Computed values

According to LAK on r²SCAN geometries, a Ga atom (bonded to 5 O; 2.40 Å from the defect) at interstitial H (charge +1; as a hydroxyl; nearest metals Ga at 2.4 Å, Ga at 2.4 Å, Ga at 2.6 Å, Ga at 2.9 Å and Ga at 2.9 Å) in amorphous Ga-Zn oxide (Ga:Zn = 2:1) (remark: such values missed their lab check; a learned potential made the glass; includes a lasting rearrangement of the glass) has a ⁷¹Ga quadrupole coupling constant (C_Q) of 15.1 MHz.
According to r2SCAN, an added Ir atom in a-MgAl$_{2}$O$_{4}$ (charge state +3, averaged over the lowest-energy site in each cell) (remark: a learned potential made the glass) has a Bader effective charge of Ir, positive for electron loss of 1.30 e and a total magnetization of 0.0 Bohr magnetons.
At the r2SCAN level, interstitial P in NbAl3 (space group I4/mmm) (most stable site, P next to 5 Al and 3 Nb, host Al displaced off the lattice sites) shows a P vibrational energy ħω (lowest of three modes, frozen host lattice) of 41 meV, a second-lowest of the three local vibrational mode energies of P (host atoms fixed) of 44 meV and a highest of the three localised-mode energies of phosphorus (frozen host) of 52 meV.
At the HSE06 level, Si on Y's site next to interstitial H in cubic Y2O3 (space group Ia-3) (charge +1, spin 1/2, on the Y site with 6 O at a mean 2.28 Å, about C1 symmetry, nucleus: O with 1 H at 1.00 Å and 3 Y at 2.26 to 2.37 Å, 3.1 Å from the atom with the most spin) (remark: this charge is never the stable one) shows a l = 1 component of the spin population in the atom's PAW sphere of 0.073 electrons.
At the HSE06 on r²SCAN geometries level, an O atom (bonded to 2 In and 2 Zn; 3.86 Å from the defect) at interstitial H (charge -1; as a hydroxyl; nearest metals Zn at 2.4 Å, Ga at 2.4 Å, Zn at 2.4 Å, Zn at 2.7 Å and Ga at 3.1 Å) in amorphous InGaZnO_x (In/Ga/Zn molar ratio 2/1/3) (remark: such values missed their lab check; a learned potential made the glass; it may ionize in a larger cell; metals trap two of the electrons, and in HSE06 such forms are almost never as stable as charge +1) shows a nuclear quadrupole coupling constant C_Q of ¹⁷O of 2.78 MHz.
At the DD-PBE0 on HSE06 geometries level, the C$_\text{N}$–O$_\text{N}$ complex in sinoite (disilicon dinitride oxide) (charge +1, spin 1/2, about C1 symmetry, nucleus: Si with 1 O at 1.62 Å, 2 N at 1.71 to 1.73 Å and 1 C at 1.82 Å, 1.82 Å from the atom with the most spin) (remark: the isotropic part lacks core polarization) shows an A$_{iso}$(²⁹Si) of 36.5 MHz and a ²⁹Si dipolar hyperfine coupling T (A∥ = a$_{iso}$ + 2T) of -1.00 MHz.
At the PBEsol on HSE06 geometries level, La on Hf's site next to W on Hf's site in monoclinic HfO2 (space group P21/c) (charge +2, spin 1/2, about C1 symmetry, nucleus: O with 3 Hf at 2.04 to 2.14 Å, 2.83 Å from the atom with the most spin) shows a Fermi contact hyperfine coupling a$_{iso}$ of ¹⁷O of -1.65 MHz, an axial component of the ¹⁷O hyperfine tensor, (A∥ − A$_{iso}$)/2 of -4.14 MHz and a site spin magnetisation (Voronoi-cell integration) of 0.025 electrons.
According to DD-RSH-CAM, Au on Mg's site in MgAl2O4 spinel (space group Fd-3m) (remark: spin-orbit coupling matters here, and is left out; less sure for a partly filled d or f shell; the carriers may be the host's own; a charge may not be stable; the host's gap may be too wide; this method missed its lab check) has an ε(3+/2+) − E$_{v}$ of 0.52 eV and an E$_{c}$ − ε(3+/2+) of 8.72 eV.
At the transition-state theory on r²SCAN+rVV10 with PBEsol's prefactor level, a Ni monomer on Pd(111) (remark: this method missed its lab check on barriers; the slab's magnetism may be an artefact; only a scale, as the barrier is under 3 kT) shows a hopping rate per path in the easiest direction at 400 °C of 1.4e+11 s⁻¹.
According to PBE0-D3(BJ)/SMD//B3LYP-D4, HF$_{2}$⁻ attack on Si(SiH$_{3}$)$_{3}$–Cl (molecular model of silicon after a halogen etch) in water with rupture of the Si–Cl bond (extra explicit waters: 2, etchant: 1 M, mechanism: associative) (remark: this method missed its lab check; no saddle was found, so a constrained structure stands in for it) has a Gibbs free energy of TS2 (Si–Cl bond cleavage) relative to the separated reactants at 25 °C of 0.0 kJ mol⁻¹.
According to rev-vdW-DF2, the reaction NiCp(NO)* → Ni(NO)* + (Cp)* on Ni-terminated δ-Ni2Si(100) (axes b < a < c) precovered with 3.8 Cl per nm² (surface cell area 1.05 nm²) (remark: this method missed its lab check on clean surfaces' barriers; the barrier may be too high, as the path starts above the reactants' lowest state; the layer rearranges into a higher form than its reference, and a lower one may exist) has an E$_{TS}$ − E(gas-phase reactant) of -1.30 eV and a change in apparent activation energy relative to the clean surface, both measured from the gas phase of 0.55 eV.
At the harmonic transition-state theory on optB88-vdW//rev-vdW-DF2 level, adsorbed Ni(CO)$_{4}$ splitting into adsorbed Ni(CO)$_{3}$ and adsorbed CO on the Si-terminated (111) facet of NiSi$_{2}$, precovered with 5.2 CH$_{3}$ nm⁻² (surface cell area 1.15 nm²) (remark: the same calculation in rev-vdW-DF2 missed its lab check on clean surfaces' barriers; may be too fast, as any rise to the separated fragments isn't counted) shows a log10 k$_{fwd}$ (s⁻¹) at 200 °C of 4.0, a log10 k$_{fwd}$ (s⁻¹) at 300 °C of 5.2 and a log10 k$_{fwd}$ (s⁻¹) at 400 °C of 6.0.
At the LAK on r²SCAN geometries level, an In atom (bonded to 6 O; 2.90 Å from the defect) at interstitial H (charge -1; as a hydroxyl; nearest metals In at 2.4 Å, In at 2.6 Å, In at 2.6 Å, In at 2.9 Å and In at 2.9 Å) in amorphous-phase In$_{2}$O$_{3}$ (remark: such values missed their lab check, which had only other elements; a learned potential made the glass; it may ionize in a larger cell; metals trap two of the electrons, and in HSE06 such forms are almost never as stable as charge +1; includes a lasting rearrangement of the glass) shows a ¹¹⁵In quadrupolar coupling constant C_Q of 274 MHz.
According to PBEsol ΔSCF on r²SCAN+rVV10 geometries, a surface Ga atom (bonded to 3 N, and to Cl of the adsorbate; 0.1 Å below the adsorbate-free surface's top heavy atom; one of 2 alike) beside intact adsorbed ZrCl4 on bare GaN(10-10) surface (at a coverage of 1.01/nm²) (remark: its lab check passed, but had no case like this; its calibration, in a metal, may not carry over) has a Ga 2p3/2 core-level binding energy (CLBE, from the surface's pre-adsorption vacuum level, aligned to one measured peak) of 1122.41 eV.
According to PBEsol, the band of the Si-O stretch of OH bonded to Si (mixed with the motion of the slab's own bonds; bend of CH bonded to two C and Ir; one mode per cell) at the reacting site after the step O-H* + Ir(MeCp)(chd) → O-Ir(chd)* + MeCpH (chd = 1,3-cyclohexadiene) on α-cristobalite SiO$_{2}$(101) surface with 4.9 single silanol groups per nm² (cell area 1.6 nm²) (remark: not checked against measurements; the product may have lower forms; rough, from few k-points) has an IR band intensity per simulation cell (sum over both field directions parallel to the surface) of 120 km/mol.
At the RPBE on r²SCAN geometries level, Sn diffusion via vacancies in NbN (niobium nitride) (space group P-6m2, no. 187) (replacing niobium, with a niobium-site vacancy as its partner) (remark: not checked against measurements; activation energies built on it missed their lab check) shows a migration barrier within the (001) plane of 3.08 eV, an upper-bound activation energy for migration in three dimensions of 3.22 eV and a highest transition-state energy among the impurity hops, referenced to the ground-state impurity–vacancy complex of 1.20 eV.
According to transition-state theory with Eckart tunneling on PW6B95-D3(BJ)//ωB97X-D3(BJ), the gas-phase protolysis BCl2NH2 + NH3 → BCl(NH2)2 + HCl (remark: the same calculation in ωB97M-V missed its lab check on rates) has a log10 k$_{HPL}$ at 100 °C (k in cm³/molecule/s) of -18.9, a log10 k$_{HPL}$ at 200 °C (k in cm³/molecule/s) of -17.7, a log10 k$_{HPL}$ at 300 °C (k in cm³/molecule/s) of -16.8 and a log10 k$_{HPL}$ at 400 °C (k in cm³/molecule/s) of -16.2.
According to HISS, V_O near the m-HfO$_{2}$(001)/a-SiO$_{2}$ interface (site 0.8 Å inside monoclinic HfO$_{2}$, counted from interface 2, coordinated to 2 Hf) (remark: one site in one model; a lower state of another sort isn't counted; the same calculation in HSE06 missed its lab check) has a height of the +2/+1 charge-state transition level above the valence band maximum of monoclinic HfO$_{2}$ of 4.23 eV.
At the PBEsol ΔSCF on r²SCAN geometries level, Nb on W's site next to interstitial H in 2H-WS2 (space group P63/mmc) (2H polytype, at the measured lattice, charge 0, atom: Nb with 1 H at 1.90 Å and 6 S at 2.43 to 2.47 Å, part of the defect) (remark: such values missed their lab check, which had only other elements) shows a Nb 3d core-level shift with respect to Nb_W in the -1 charge state of 0.77 eV.
According to RPBE ΔSCF on r²SCAN+rVV10 geometries, a Hf atom (in C4H12HfN2; bonded to 2 N, and to N of the surface) of the adsorbed product of the step Hf(NMe2)3* → Hf(NMe2)2* + NMe2* (earlier: Hf(NMe2)4 dissociates at its bond to NMe2) on bare TiN(100) surface (at a coverage of 0.86/nm²) (remark: its lab check passed, but had no case like this; the program warned about the relaxation's electronic state; its calibration, in a metal, may not carry over; the product may have lower forms; less sure for a transition metal in a compound) has an E$_{B}$(Hf 4f7/2) (E$_{F}$ = 0, calibrated to one experimental line) of 14.74 eV.
At the LAK on r²SCAN geometries level, an O atom (bonded to 3 In; 2.47 Å from the defect) at an O vacancy (charge 0; the missing O was bonded to 3 In and 1 Ga; nearest metals In at 1.5 Å, Ga at 1.8 Å, In at 2.3 Å, In at 2.4 Å and Zn at 3.0 Å) in amorphous InGaZnO_x (In/Ga/Zn molar ratio 3/1/2) (remark: such values missed their lab check; a learned potential made the glass; it may ionize in a larger cell) shows a nuclear quadrupole coupling constant C_Q of ¹⁷O of 3.66 MHz.
At the r²SCAN+rVV10 level, CoCp2 adsorbed on bare rutile TiO2(110) (molecular adsorption, coverage 0.87 nm⁻²) (remark: the gap nearly closes, so it's sensitive to the cell and method) shows a surface preparation energy (distortion to the adsorption geometry) of 0.21 eV, an adsorbate strain energy (distortion/interaction analysis) of 0.18 eV, an interaction energy of the deformed adsorbate and surface of -1.79 eV and an adsorption energy contribution from nonlocal vdW correlation of -0.52 eV.
According to r²SCAN-D4//ωB97X-D3(BJ) (ωB97X-V for some structures), the pre-reaction complex of the gas-phase ligand exchange Mo(C$_{2}$H$_{5}$)Cl$_{3}$ + Zn(C$_{2}$H$_{5}$)$_{2}$ → Mo(C$_{2}$H$_{5}$)$_{2}$Cl$_{2}$ + Zn(C$_{2}$H$_{5}$)Cl (in the S = 1 spin state) (remark: not checked against measurements) has an enthalpy at 298 K with respect to the infinitely separated reactants of -31.8 kJ mol⁻¹.
At the r²SCAN+rVV10 level, the band of the C-O stretch of O bonded to C and Rh (one mode per cell) at the reacting site after the step CoCp(CO)2 → Co(C5H5)(CO)* + CO* on Rh(111) (clean) (cell area 1.0 nm²) (remark: the product may have lower forms) shows an avg. bond length (stretching bonds) of 1.237 Å and a Cartesian IFC between the bonded atoms in the bond direction of 50.9 eV/Å².
According to HISS, a germanium dangling bond back-bonded to three germanium atoms near the interface of SiO$_{2}$ with Ge(001) (1.1 Å into the Ge from interface 2, total charge +1, reaction: Ge-H → bare Ge + H in a nearby bond) (remark: one path at one site in one model; a carrier stays in the bands, so the reacting atoms have another charge; not checked against measurements) has an energy barrier from the initial state to the transition state of 2.26 eV.
At the rev-vdW-DF2 level, Ta substituting for one Si atom at a depth of 0.4 Å in Si-terminated ZrSi$_{2}$(021) (unit-cell axes c < a < b, Ta not retained on the lattice site) (remark: this method missed its lab check on pure metals; metastable, as a structure with a displaced host atom lies lower) shows a substitutional energy of Ta at the Si site (μ_Ta and μ_Si from the pure solids) of 2.82 eV and a segregation energy relative to the equivalent site 5.3 Å below the surface (negative if this site is favored) of 0.01 eV.
According to r²SCAN ΔSCF on r²SCAN+rVV10 geometries, a C atom (bonded to H and 2 C, and to 2 Mo of the surface) of intact adsorbed Mo(C6H6)2 on Mo(110) (clean surface) (at a coverage of 0.89/nm²) (remark: not checked against measurements; partly dissociated, with a bond stretched by over 18%) has a core-level C 1s binding-energy shift (relative to C bonded to H, 2 C and Mo in gaseous Mo(C6H6)2, after adding the adsorbate-free surface's work function) of -0.81 eV, an initial-state part of the C 1s shift (relative to C bonded to H, 2 C and Mo in gaseous Mo(C6H6)2, after adding the adsorbate-free surface's work function) of 1.70 eV and a final-state (screening) part of the C 1s shift (relative to C bonded to H, 2 C and Mo in gaseous Mo(C6H6)2, after adding the adsorbate-free surface's work function) of -2.51 eV.
At the harmonic transition-state theory on r²SCAN+rVV10//rev-vdW-DF2 level, the reaction Si2Cl6* → 2 SiCl3* on Si-terminated tetragonal MoSi2(112) precovered with 16.9 Si per nm² (surface cell area 1.24 nm²) (remark: the same calculation in rev-vdW-DF2 missed its lab check on clean surfaces' barriers; the surface itself rearranges; the layer rearranges into a lower form than its reference; the layer has a lower arrangement that the search missed; counts from the reactant's rearranged layer; a lower path, on which other bonds change too, may exist; DFT didn't follow the whole path; may be too fast, as any rise to the separated fragments isn't counted) shows a log10 k$_{fwd}$ (s⁻¹) at 200 °C of 3.2, a log10 k$_{fwd}$ (s⁻¹) at 300 °C of 4.9 and a log10 k$_{fwd}$ (s⁻¹) at 400 °C of 6.1.
According to DD-PBE0 on HSE06 geometries, the W$_\text{Hf}$–V$_\text{O}$ complex in HfZrO$_{4}$ (HZO) (space group Pc, no. 7) (polar orthorhombic phase, Hf and Zr in alternate (001) planes, charge -1, spin 1/2, on the O site with 1 Hf and 2 Zr at a mean 2.11 Å, about C1 symmetry, nucleus: Hf with 7 O at 2.04 to 2.25 Å, 3.43 Å from the atom with the most spin) (remark: hardly checked against measurements for such a metal; this charge is never the stable one; the ground state is unsure; the isotropic part lacks core polarization) has an A$_{iso}$(¹⁷⁷Hf) of 17.5 MHz and a ¹⁷⁷Hf anisotropic hyperfine parameter b (A∥ = a + 2b) of 0.41 MHz.
At the r2SCAN level, an O atom (bonded to 1 In and 2 Ga; 3.14 Å from the defect) at an O vacancy holding one H (charge -1; as H on metal; the missing O was bonded to 3 Ga; nearest metals Ga at 1.9 Å, Ga at 2.2 Å, Ga at 2.5 Å, Ga at 2.5 Å and Ga at 2.9 Å) in amorphous In-Ga mixed oxide with a molar In-to-Ga ratio of 1:2 (remark: not checked against measurements; a learned potential made the glass; metals trap two of the electrons, and in HSE06 such forms are almost never as stable as charge +1; includes a lasting rearrangement of the glass; without the cell's charged background, about 0.2 eV higher per unit of positive charge; with the core hole its sign may differ) shows an initial-state O 1s core-level binding energy shift relative to the O average in the defect-free film of -0.67 eV and a change in the atom's initial-state O 1s binding energy on introducing the defect of 0.16 eV.
According to r²SCAN+rVV10//rev-vdW-DF2, the reaction Ru(C2H5)Cp(CO)2* → Ru(C2H5)(CO)2* + (Cp)* on Ru(0001) precovered with 7.5 CO per nm² (surface cell area 1.59 nm²) (remark: the same calculation in rev-vdW-DF2 missed its lab check on clean surfaces' barriers; DFT didn't follow the whole path) has an activation energy from the adsorbed reactant of 1.50 eV and an E$_{TS}$ − E(gas-phase reactant) of -1.42 eV.
At the HSE06 level, Au on Ga's site in zinc-blende GaSb (space group F-43m) (remark: an unsure finite-size correction; spin-orbit coupling matters here, and is left out; may be too deep; less sure for a partly filled d or f shell) shows an ε(0/-) − E$_{v}$ of 0.25 eV, an E$_{c}$ − ε(0/-) of 0.63 eV, an ε(-/2-) − E$_{v}$ of 0.51 eV and an E$_{c}$ − ε(-/2-) of 0.37 eV.